DFT results

When substitutional Ag on the Ru site at the Σ5(310)[001] symmetric tilt grain boundary of CsCl-type RuAl (solute coverage 3.55 atoms/nm²) is calculated with r2SCAN + Landauer transport (remark: this method missed its lab check on pure metals' clean boundaries; the solute hardly binds there; the solute's site lies off the boundary plane; may not be converged), the increase in resistance-area product over the clean boundary is -0.2 fΩ m², the specific resistance is 2.19 fΩ m², the mean reflection coefficient for electrons is 74.1 % and the conductance per area from the Landauer formula is 0.3384 ×10¹⁵ S/m².
When acetylacetone (enol) adsorbed on bare β-Ga2O3(010) (coverage 0.73 per nm², reacted: split into C5H7O2 (on Ga) and H (on O), 1 O-H bond opened) is calculated with rev-vdW-DF2//r2SCAN+rVV10 (remark: the surface is metastable, as it has a lower form; other products may be lower), the reactive adsorption energy from the gas (negative if exothermic) is -2.81 eV.
When an isolated pair of neutral Na and Mg atoms (lowest electronic state found, head-on collision, by centre-of-mass energy) is calculated with scalar-relativistic ωB97M-V (remark: not checked against measurements), the r_min at 1000 eV is 0.3365 angstrom and the r_min at 3000 eV is 0.2038 angstrom.
When GaN (wurtzite) ((0001) film, biaxial in-plane strain of -2%) is calculated with GGA-PBEsol (remark: the same calculation in r2SCAN+rVV10 missed its lab check), the ε_xx^∞ (x ⊥ c) is 5.67 and the high-frequency relative permittivity ε_∞ along c is 6.03.
We ran r²SCAN on a Zn atom (bonded to 4 O; to 5 O without the defect; 3.59 Å from the defect) at interstitial H (charge -1; as a hydroxyl; nearest metals Zn at 2.4 Å, Zn at 2.4 Å, Zn at 2.5 Å, In at 2.7 Å and In at 3.0 Å) in indium zinc oxide (amorphous, 1 In per 1 Zn) (remark: not checked against measurements; a learned potential made the glass; it may ionize in a larger cell; metals trap two of the electrons, and in HSE06 such forms are almost never as stable as charge +1; without the cell's charged background, about 0.2 eV higher per unit of positive charge; with the core hole its sign may differ) and found that its ΔE_B(Zn 1s, initial state) with respect to the pristine-film Zn average is 0.23 eV and its initial-state Zn 1s core-level binding energy shift relative to the same atom in the defect-free structure is 0.46 eV.
We ran r²SCAN on F on O's site next to Sn on Hf's site in monoclinic HfO2 (space group P21/c) (charge +1, on the O site with 3 Hf at 2.04 to 2.14 Å) and found that its O Bader charge (mean of 2 atoms, 3.1 Å from defect centre) is -1.31 e, its O Bader charge (mean of 2 atoms, 3.2 Å from defect centre) is -1.34 e, its Bader charge of one O atom 3.6 Å from the defect center (lower value of the 2 types at that distance) is -1.35 e, its Bader charge on a single O atom at 3.6 Å from the defect centre, the higher of 2 distinct values there is -1.29 e, its q_Bader(O) for one atom 3.7 Å from the defect center is -1.30 e and its q_Bader(O) for one atom 3.8 Å from the defect center is -1.35 e.
We ran HSE on a Si dangling bond (backed by three Si, a centre of the Pb family) near the interface of (110)-oriented Si with a HfO2/SiO2 stack on top (interface 1 (SiO2 on the upper Si(110) face), 0.9 Å into the Si) (remark: one site in one model; this method failed its lab check) and found that its Hubbard U of the defect level, U_eff, with q = 0 as the middle charge state is 0.94 eV.
We ran r2SCAN+rVV10//rev-vdW-DF2 on SiBr3CH3 on the Si-terminated (10-12) surface of NbSi2 (remark: the same calculation in rev-vdW-DF2 missed its lab check on binding energies) and found that its harmonic-oscillator adsorption free energy at 10 Pa, 200 °C is 0.80 eV, its harmonic-oscillator adsorption free energy at 10 Pa, 300 °C is 1.05 eV and its harmonic-oscillator adsorption free energy at 10 Pa, 400 °C is 1.31 eV.